Computed values

| crystal | space group | functional | density of states within about 0.2 eV of the Fermi level [states/eV per atom] | shear modulus (Hill average) [GPa] | Young's modulus (Hill average) [GPa] | Poisson's ratio (Hill average) | longitudinal speed of sound in a polycrystal [km/s] | transverse speed of sound in a polycrystal [km/s] |
|---|---|---|---|---|---|---|---|---|
| ZrZnPbAl | Pmmm | PBEsol | 0.458 | 35.74 | 94.63 | 0.324 | 4.034 | 2.060 |